Calculated properties

monoclinic Bi4SnTe4 (bismuth tin telluride) (space group C2/m) by PET-OMAD-S (machine-learned potential) => formation enthalpy -0.12 eV atom⁻¹
IrIn4 (space group Im-3m) by MS0 => formation enthalpy -0.04 eV atom⁻¹
orthorhombic SrZnSi (strontium zinc silicide) (space group Pnma) by r2SCAN => formation enthalpy -0.42 eV atom⁻¹
RbCN5O2 (space group Cc) by PBEsol => formation enthalpy -0.26 eV atom⁻¹
cubic ZrSc3N4 (zirconium scandium nitride) (space group Pm-3m) by PBEsol => formation enthalpy -2.11 eV atom⁻¹
tetragonal intermetallic Ca3ScPt4 (space group P4/mmm) by HSE06 => formation enthalpy -1.02 eV atom⁻¹
Ga2Al5As4Sb3 (space group R3m) by r2SCAN => formation enthalpy -0.40 eV atom⁻¹
orthorhombic CHf4O (space group Cmmm) by AM05 (remark: doubtful: it includes the strain energy of another functional's geometry) => formation enthalpy -1.25 eV atom⁻¹